Computed values

| formula | space group | case | method | remark | result |
|---|---|---|---|---|---|
| CoCuAu2In2 | No. 12 | - | r²SCAN | - | calculated band gap 0.00 eV |
| ErTlSe2 | R-3m | (11-20) surface, 4.1 Å film | EV93 | - | ionization energy 4.87 eV |
| TiMo5Ge2 | No. 115 | neutral Mo vacancy defect (Vac_Mo) (next to 4 Ge, 8 Mo and 2 Ti), 32-atom supercell | HSE | - | density of states within about 0.4 eV of the Fermi level 0.431 states/eV per atom |
| Ca7Sn2GeN2 | No. 65 | neutral Ca vacancy defect (Vac_Ca) (site 3 of 4), 24-atom cell, μi = μi(pure element) | GGA-PBEsol | - | formation energy 3.27 eV |
| Ni6Ag2CoCu3Sn4 | No. 8 | - | r²SCAN | doubtful | energy of mixing from Ni3AgCu2Sn2 and Ni3AgCo2Sn2 in the Pm structure 7.863 meV/atom |
| SrCo2Ga2 | I4/mmm | - | r²SCAN | - | lattice constant a 4.169 Å; lattice constant c 10.29 Å; density 6.405 g/cm³; mean distance to the nearest neighbour 2.526 Å; shortest distance between two atoms 2.330 Å |
| Sr2ZnPAs (1 1 0) surface | No. 36 | d_slab = 8.2 Å | optB88-vdW | - | ionization energy 3.24 eV |
| ordered Sn0.6Si0.2Ge0.2 | No. 160 | - | PET-OMAD-S (machine-learned potential) | - | transverse speed of sound in a polycrystal 2.076 km/s; elastic Debye temperature 224.6 K |
| Hf2Ni4ZnGa | - | slab cut parallel to the (10-10) plane, film thickness ~10 Å | GGA-PBEsol | - | density of states within about 0.2 eV of the Fermi level 0.577 states/eV per atom |
| Ga2Al3N2P3 | No. 1 | Al-site Ge (Ge_Al) (site 2 of 3), 1 out of 9 | SCAN+rVV10 | doubtful: it includes the strain energy of another functional's geometry | substitution energy 2.38 eV |
| IrPdSi2 | Pmc21 | (010) surface, 12.1 Å film | HSEsol | - | calculated band gap 0.00 eV |
| SrLaO4 (0 1 0) surface | No. 8 | d_slab = 8.1 Å | TASK | - | work function 4.13 eV |
| Mg15Sb | No. 187 | neutral Sb on the Mg site (Sb_Mg) (site 2 of 5), 48-atom supercell | r²SCAN | - | density of states within about 0.4 eV of the Fermi level 0.392 states/eV per atom |
| Zr4RhGe | I422 | Sb substituting for Ge, 1 in 4 | r2SCAN+SOC | - | density of states within about 0.4 eV of the Fermi level 0.952 states/eV per atom |
| TiTaAl (10-10) surface | No. 194 | d_slab = 7.9 Å | HSE | - | calculated band gap 0.00 eV |
| CsYZnSe3 | No. 63 | Se-site N (N_Se) (4-fold site), 1 out of 18 | GGA-PBEsol | doubtful | net spin moment of the cell 0.389 μB; largest spin moment on one atom 0.060 μB |
| TiHf2C2N | No. 156 | - | HSE | - | density of states within about 0.4 eV of the Fermi level 0.158 states/eV per atom |
| Hf2NbVN4 (0 1 0) surface | No. 8 | d_slab = 7.8 Å | r²SCAN | - | work function 3.55 eV |
| MnNiSTe | No. 160 | isolated sheet, 3-layer | rVV10 | doubtful | work function 4.85 eV |
| Nb2Ni (1 0 1) surface | No. 140 | d_slab = 11.4 Å | r²SCAN | - | work function 4.14 eV |
| LiNbIrAl | F-43m | - | r²SCAN | doubtful: the gap is so narrow that the bands may be inverted | hole mass (harmonic mean over directions) 0.244 m_e |
| Tl2SnF2Br4 | No. 12 | - | r2SCAN+rVV10 | - | formation energy -1.54 eV/atom |
| Hf4NiPd7Sn4 | P-43m | - | rev-vdW-DF2 | - | density of states within about 0.4 eV of the Fermi level 0.430 states/eV per atom |
| GeBi4Se7 | No. 164 | Se-site Te (Te_Se) (site 1 of 4), 1 out of 21 | LDA | doubtful: it includes the strain energy of another functional's geometry | substitution energy 0.56 eV |